compound & system & functional & remark & result \\
\hline
non-crystalline In–Ga–Zn oxide with [In]:[Ga]:[Zn] = 3:1:1 & O atom (bonded to 3 In; 3.45 Å from the defect) at an O vacancy (charge 0; the missing O was bonded to 4 In; nearest metals In at 1.9 Å, In at 2.0 Å, In at 2.6 Å, In at 2.6 Å and In at 3.6 Å) & DFT (r2SCAN) & such values missed their lab check; a learned potential made the glass & quadrupole coupling C_Q of ¹⁷O 4.60 MHz; field-gradient asymmetry η 0.55 \\
low-density amorphous structure of InGaZnO4 at 5.24 grams per cubic centimetre & O atom (bonded to 1 In and 2 Ga; 3.16 Å from the defect) at an O vacancy (charge 0; the missing O was bonded to 2 In and 2 Zn; nearest metals In at 1.7 Å, Zn at 1.9 Å, In at 2.1 Å, Zn at 2.1 Å and Ga at 3.4 Å) & LAK on r2SCAN geometries & such values missed their lab check; a learned potential made the glass & quadrupole coupling C_Q of ¹⁷O 4.47 MHz \\